Simulation summary

r2SCAN meta-GGA run on C5 Nb1 Ta3 (Cm) finished: average volume per atom = 12.1 Å³ per atom
PET-OMat-S (machine-learned potential) run on Au4 In1 Sr1 (F-43m) finished: Hill-averaged shear modulus G_H = 14.55 GPa, polycrystalline Young's modulus (Hill) = 41.12 GPa, C11 = 91.51 GPa, C12 = 72.42 GPa, C44 = 19.31 GPa, Poisson's ratio (Hill) = 0.413